Calculated properties

We ran harmonic transition-state theory on r2SCAN+rVV10//rev-vdW-DF2 on CH₃OH* → CH₃O* + H* on Mo(110) precovered with 7.1 F/nm² (supercell area of 1.12 nm²) (remark: the same calculation in rev-vdW-DF2 missed its lab check on clean surfaces' barriers; the barrier may be too high, as the path starts above the reactants' lowest state; the layer rearranges into a higher form than its reference, and a lower one may exist; any barrier to entering the layer is left out) and found that its log10 of the reactive sticking coefficient at 300 °C, neglecting site blocking by the layer is 0.0.
We ran harmonic transition-state theory on RPBE//rev-vdW-DF2 on the reaction RuCp2* → Ru(Cp)* + (Cp)* on Ru(0001) precovered with 5.0 O per nm² (1.59 nm² cell) (remark: DFT didn't follow the whole path; may be too fast, as any rise to the separated fragments isn't counted) and found that its log10 of the reactive sticking coefficient at 300 °C, neglecting site blocking by the layer is -23.3.
We ran harmonic transition-state theory on rev-vdW-DF2 on the elementary step O₂* → 2O* on Rh(111) in the presence of 2.0 CH₂CHCH₂* per nm² (supercell area of 1.01 nm²) (remark: this method missed its lab check on clean surfaces' barriers; any barrier to entering the layer is left out) and found that its log10 of the reactive sticking coefficient at 300 °C, neglecting site blocking by the layer is 0.0.